Calculated properties

| Crystal | Symmetry | Method | Theoretical energy band gap [eV] |
|---|---|---|---|
| Sc4C3 | I-43d | HSE06 | 1.01 |